compound; space group; functional; remark; energy of formation [eV per atom]
Al2PSb; Pmn21; GGA-PBEsol; -; -0.3
NiCoCu10; I4/mmm, tetragonal; r²SCAN; -; 0.0
Al3NiTi2; R-3m, rhombohedral; PET-OMat-S (machine-learned potential); -; -0.5
AlGa2P2As; Imm2, orthorhombic; LDA; doubtful: it includes the strain energy of another functional's geometry; -0.4
GaLi2BO4; I-4, tetragonal; MACE-MPA-0 (machine-learned potential); -; -2.3
AuPdRhLa; Pmmm, orthorhombic; LDA; -; -0.6
KRbSeS; P3m1, trigonal; WC; -; -0.9
LuCaS2; R-3m, rhombohedral; OFR2; -; -2.2
AlTa3B8; P6/mmm, hexagonal; r²SCAN; -; -0.5
Ga4NP2As; Amm2, orthorhombic; PET-OMAD-S (machine-learned potential); -; -0.2
AgLu2C; R-3m, rhombohedral; GGA-PBEsol; -; -0.3
InGaAlSb3; Cm; SOGGA; -; 0.0
VLu2AsO8; I-4m2, tetragonal; r2SCAN+D3(BJ)-ATM; -; -2.9
Ti3WZn2; P4/mmm; r²SCAN; -; -0.2
ScCdAgSe3; Cm, monoclinic; PET-OMat-S (machine-learned potential); -; -0.8
AgYTe2; P2/m, monoclinic; AM05; -; -0.9